| Formula | Symmetry | Case | Method | ρ₀λ product along a (constant mean free path approximation) [×10⁻¹⁶ Ω m²] | ρλ along the c axis at constant λ [×10⁻¹⁶ Ω m²] | Resistivity times electron mean free path (same λ for all states, from the directional mean of the conductivity) [×10⁻¹⁶ Ω m²] |
|---|---|---|---|---|---|---|
| PbAgY | P$\bar{6}$2m, no. 189 | r2SCAN-relaxed structure | PBEsol | 128 | 52.4 | 86.5 |